DFT results

formula  functional  remark  hopping diffusion barrier in the easiest direction [eV]
isolated Ti adatom on strained Cu(111) (in-plane εxx = εyy = −1.5%)  RPBE  not checked against measurements  0.004